Simulation summary

When the (11-20) facet of hexagonal RuCoNi2 (#187) (5.1 Å film) is calculated with GGA-PBEsol, the surface energy is 2.86 J/m2.
When hexagonal Ta3V2N5 (#187) is calculated with HISS, the density of states within about 0.4 eV of the Fermi level is 0.038 states/eV per atom.
We ran r²SCAN on Pt-site Zn (Zn_Pt) (next to 4 Au and 8 Pt) in tetragonal CrPt6Au (#123) (1 in 24) and found that its density of states within about 0.4 eV of the Fermi level is 0.972 states/eV per atom, its spin polarisation near the Fermi level is 26.49 %, its net spin moment of the cell is 10.52 μB and its largest spin moment on one atom is 2.929 μB.
We ran r²SCAN on tetragonal YZrCu4Si4 (#123) and found that its energy of formation is -0.56 eV/atom.
We ran r²SCAN on monoclinic Na2Li2V4Se5S3 (#8) and found that its energy of formation is -1.11 eV/atom.
We ran MACE-MPA-0 (machine-learned potential) on a neutral Ga vacancy (site 3 of 4) in InGa4N5 (Cm) (30-atom cell, from the pure elements) and found that its defect formation energy is 6.32 eV.
We ran HSE06 on Sn-site Mo (Mo_Sn) in L12 Pt3Sn (#221) (1 in 8) and found that its density of states within about 0.4 eV of the Fermi level is 0.271 states/eV per atom, its spin polarisation near the Fermi level is 9.93 %, its net spin moment of the cell is 2.109 μB and its largest spin moment on one atom is 1.553 μB.
When Zr-site Sn (Sn_Zr) (site 3 of 3) in monoclinic ScZr5N6 (#12) (1 in 15) is calculated with r²SCAN, the substitution energy is 6.30 eV.
We ran GGA-PBEsol on cubic TiV2Mo (#216) and found that its volume is 14.2 Å³/atom.
When the (110) facet of tetragonal Ir4CoAl5 (#123) (8.4 Å film) is calculated with GGA-PBEsol, the mean distance to the nearest neighbour is 2.507 Å, the distance between the film's outermost nuclei is 6.593 Å and the shortest distance between two atoms is 2.377 Å.
We ran HSE06 on the (101) facet of tetragonal Nb5Cr4Fe (#123) (6.0 Å film) and found that its net moment is 0.92 μB/atom.
We ran PET-OMAD-S (machine-learned potential) on monoclinic IrIn (#12) and found that its volume is 17.9 Å³/atom.
When tetragonal Sr14CaMg (#123) is calculated with HSEsol, the density of states within about 0.4 eV of the Fermi level is 1.030 states/eV per atom.
We ran MACE-MPA-0 (machine-learned potential) on monoclinic In2GaBi3 (#10) (remark: doubtful) and found that its volume is 29.3 Å³/atom.
We ran GGA-PBEsol on the (010) facet of orthorhombic TlCNS (#57) (10.0 Å film) and found that its surface energy is 0.15 J/m2.
We ran r2SCAN+D3(BJ)-ATM on the (010) facet of monoclinic Ba8Au2P (#12) (9.9 Å film) (remark: doubtful: it includes the strain energy of another functional's geometry) and found that its surface energy is 0.38 J/m2.